DFT results

BiVSe4 (No. 8)
functional: PBE+D3(BJ)
distance from bismuth to the closest atom in its first coordination shell: 2.881 angstrom
longest Bi bond length in the first coordination shell: 2.937 angstrom